r²SCAN+rVV10 predicts that Y2GeTe4 (C2/m) has a NN Ge–Te separation of 2.99 Å and a NN Y–Te separation of 3.01 Å.
DFT (r2SCAN) predicts that NbVGa (Imma) has a nearest-neighbour V–V distance of 2.45 Å, a NN V–Ga separation of 2.55 Å and a NN Nb–Ga separation of 2.92 Å.
r²SCAN+U gives Sc2CrVO6 (R3) a NN Cr–O separation of 1.99 Å, a NN V–O separation of 1.99 Å and a NN Sc–O separation of 2.05 Å.
DFT (r2SCAN) gives Hf2TiNiCu2Al3 (Amm2) a NN Cu–Al separation of 2.44 Å, a NN Ni–Al separation of 2.48 Å, a NN Ti–Ni separation of 2.57 Å and a NN Hf–Ni separation of 2.67 Å.
DFT (r2SCAN) predicts that SrMg2PtZn (I4mm) has a NN Pt–Zn separation of 2.53 Å, a NN Mg–Pt separation of 2.69 Å and a NN Sr–Pt separation of 3.34 Å.
DFT (r2SCAN) gives Na6ZnSi2 (C2/m) a NN Zn–Si separation of 2.34 Å, a NN Na–Si separation of 2.99 Å and a NN Na–Zn separation of 3.00 Å.
DFT (r2SCAN) predicts that Nb6RuIr5 (C2/m) has a NN Nb–Ir separation of 2.78 Å and a NN Nb–Ru separation of 2.78 Å.
DFT (r2SCAN) predicts that BaPt2Zn2 (I4/mmm) has a NN Pt–Zn separation of 2.58 Å and a NN Ba–Pt separation of 3.37 Å.